Simulation summary

diamond (carbon), +2% (001) biaxial strain
functional: GGA-PBEsol
remark: without LO-TO splitting
highest optical phonon frequency at Γ: 1273 cm⁻¹
experiment: unstrained C (diamond, Fd-3m): highest zone-centre phonon 1332 cm⁻¹ (single crystal, Raman)